- NaAg2AsO4 [I-42m], (100)-oriented surface, 4.9 Å thin film: r2SCAN surface energy 0.63 J/m^2
- InGaBAs3 [Imm2], Cd substituting for In, 1 in 5: r2SCAN (remark: doubtful) total spin magnetic moment of the cell 0.481 Bohr magnetons, maximum spin magnetic moment on a single atom 0.058 Bohr magnetons
- Cs4AgI3 [Cmmm]: HLE17 theoretical widest gap in the density of states around EF 2.701 eV, theoretical energy separation between the highest filled and lowest empty states 2.701 eV
- CoTeI [Pmmn], sheet, layer count 3: GAM WF 5.05 eV